Calculated properties

LDA (VWN) gives beta-lithium antimonide (+1.8% shear deformation between [001] and [110]) (remark: doubtful: differences from other cells or methods may come from unequal k-meshes, smearings or other settings) a mean electron mass of 0.37 m_e.

GLLB-SC predicts that ferroelectric sodium nitrite (+1% equibiaxial strain in (010)) has a mean electron mass of 2.22 m_e.

GLLB-SC predicts that cubic potassium bismuthide (under an applied pressure of 1 GPa) has a mean electron mass of 0.17 m_e.

As measured, unstrained ZnO (wurtzite, P63mc) has an electron mass of 0.275 m_e (6 K, cyclotron resonance). GLLB-SC gives wurtzite ZnO (P63mc) (+3.6% biaxial strain in the (0001) plane) a mean electron mass of 0.23 m_e.